DFT results

| formula | symmetry | system | method | result |
|---|---|---|---|---|
| rhombohedral CuLaO3 | - | - | PBEsol+U | electronic permittivity 31.1; ionic permittivity 17.6; refractive index 5.57; birefringence 0.259; reflectance below the gap 0.484; electronic polarisability 12.4 Å³ per formula unit |
| AuF4 | Fdd2 | - | r2SCAN | mean phonon frequency (Au) 158 cm-1; mean phonon frequency (F) 300 cm-1 |
| K2AlSO4F3 | Pbcn | at 300 K | r2SCAN | median speed (heat carriers along the best direction) 2.4 km/s; median lifetime (heat carriers along the best direction) 0.87 ps |
| Ho2O2Se | P-3m1 | p-type carriers | HSE06 | Seebeck coefficient at 900 K (doping 1e+18 per cm³) 697 μV/K; Seebeck coefficient at 900 K (doping 1e+19 per cm³) 499 μV/K; Seebeck coefficient at 900 K (doping 1e+20 per cm³) 302 μV/K; Seebeck coefficient at 900 K (doping 1e+21 per cm³) 115 μV/K |
| Ba3YInS6 | R-3c | - | r2SCAN+rVV10 | energy above hull 0.0 meV/atom; cohesive energy 5.06 eV/atom; density 4.61 g/cm³ |
| antimony trisulfide (Sb2S3) | P-1 | - | r2SCAN+rVV10 and r2SCAN | electron Frohlich coupling 0.901; electron polaron binding 28 meV; electron polaron mass 0.64 m_e; hole Frohlich coupling 1.18; hole polaron binding 36 meV; hole polaron mass 1.4 m_e |
| MnSr2SbO6 | I4/m | - | r2SCAN+U | volume 12.5 Å³/atom |
| InHg2AgSe4 | Cm | - | r2SCAN+rVV10 | nearest neighbours (In–Se) 2.55 Å; nearest neighbours (Ag–Se) 2.59 Å; nearest neighbours (Hg–Se) 2.60 Å |